Calculated properties

When molybdenum disulfide (MoS2) (No. 186) (keeping the VS2 lattice) is calculated with BEEF-vdW, the DOS within ~0.2 eV of EF is 0.475 states/eV per atom.